Crystal, Case, Method, Remark, Result
amorphous In-Ga-Zn oxide (In:Ga:Zn = 10:1:1), "In atom (bonded to 5 O; 3.16 Å from the defect) at an O vacancy (charge +2; the missing O was bonded to 4 In; nearest metals In at 2.1 Å, In at 2.3 Å, In at 2.7 Å, In at 2.9 Å and In at 3.2 Å)", LAK on r2SCAN geometries, "such values missed their lab check, which had only other elements; a learned potential made the glass", quadrupole coupling C_Q of ¹¹⁵In 171 MHz
"InGaZnO₄ (amorphous, low density, 5.53 g/cm³)", "In atom (bonded to 4 O at 2.04 to 2.13 Å), sample 3, generated by quenching, no defect introduced", r2SCAN with semicore states, "such values missed their lab check, which had only other elements; a learned potential made the glass", quadrupole coupling C_Q of ¹¹⁵In -222 MHz
In-Zn-O in the amorphous phase (In:Zn at. ratio 1:1), "In atom (neighbours O at 2.01, 2.08, 2.27 and 2.28 Å; H at 1.87 Å; nearest metal Zn at 2.99 Å; 1.87 Å from the defect) at an O vacancy holding one H (charge +1; as H on metal; the missing O was bonded to 4 In; nearest metals In at 2.1 Å, In at 2.2 Å, In at 2.2 Å, In at 2.4 Å and Zn at 3.5 Å)", r2SCAN, "such values missed their lab check, which had only other elements; a learned potential made the glass; the sign means little, as η is near 1", quadrupole coupling C_Q of ¹¹⁵In -239 MHz; field-gradient asymmetry η 0.92
"In-Ga-Zn oxide (amorphous, 4:2:3 metal atomic ratio)", "In atom (neighbours O at 2.06, 2.06 and 2.11 Å; H at 1.73 Å; nearest metal Zn at 3.17 Å; 1.73 Å from the defect) at an O vacancy holding two H (charge 0; as two H on metals; the missing O was bonded to 4 In; nearest metals In at 2.1 Å, In at 2.2 Å, In at 2.6 Å, In at 2.6 Å and In at 3.3 Å)", r2SCAN, "such values missed their lab check, which had only other elements; a learned potential made the glass; the sign means little, as η is near 1", quadrupole coupling C_Q of ¹¹⁵In 305 MHz; field-gradient asymmetry η 0.93
In₂O₃ (amorphous), "In atom (bonded to 6 O; 3.46 Å from the defect) at interstitial H (charge +1; as a hydroxyl; nearest metals In at 2.7 Å, In at 2.8 Å, In at 3.1 Å, In at 3.2 Å and In at 3.2 Å)", r2SCAN, "such values missed their lab check, which had only other elements; a learned potential made the glass; includes a lasting rearrangement of the glass", quadrupole coupling C_Q of ¹¹⁵In -262 MHz; field-gradient asymmetry η 0.55